Simulation summary

crystal & system & functional & remark & Sb 3d5/2 core-level binding energy (CLBE, from the surface's pre-adsorption vacuum level, aligned to one measured peak) [eV] \\
\hline
α-cristobalite SiO₂(101) surface with 4.9 single silanol groups per nm² & Sb atom (in C5H14OSbSeSi; bonded to O and Se, and to O of the surface) of the adsorbed product of the step O-Sb(OEt)2* + Se(SiMe3)2 → O-Sb(OEt)(Se(SiMe3))* + SiMe3(OEt) (earlier: Sb(OEt)3 binds at O-H and loses OEt as EtOH), 0.61 nm⁻² coverage & PBEsol ΔSCF on r2SCAN+rVV10 geometries & its lab check passed, but had no case like this; its calibration, in a metal, may not carry over; the product may have lower forms; less sure, as electrons probably drifted into a level that the hole pulls down & 535.77 \\